Computed values

## Ag2HgI4 (P-42m)
r²SCAN+rVV10 results
magnetic moment per atom: 0.00 μB/atom

## MnRh$_2$H$_3$ (No. 65)
DFT-r2SCAN results
ΔE$_f$: -0.17 eV atom⁻¹